| Crystal | Case | Method | Closest O(ads)–Rh(surf) contact [Å] | Closest C(ads)–Rh(surf) contact [Å] | r_max(O–C), adsorbate-internal bonds [Å] | d(O–H) in the adsorbate [Å] |
|---|---|---|---|---|---|---|
| COOH adsorbed on Rh(211) precovered with 2.8 CH2CHCH2 per nm² | 1.07 nm² cell | rev-vdW-DF2 | 2.25 | 1.96 | 1.35 | 0.98 |